Calculated properties

beta-silicon nitride, point defect C(N), neutral defect with 1 unpaired electron, 2c nitrogen position on the 3-fold axis by HSE06 hybrid DFT -> distance between C and its 3 nearest Si neighbours 1.81 Å, force constant k of the C–Si stretch (3 nearest Si atoms) 17.1 eV/Å²
beta-silicon carbide by DFT (PBEsol) -> distance between C and its 4 nearest Si neighbours 1.89 Å, force constant k of the C–Si stretch (4 nearest Si atoms) 10.1 eV/Å²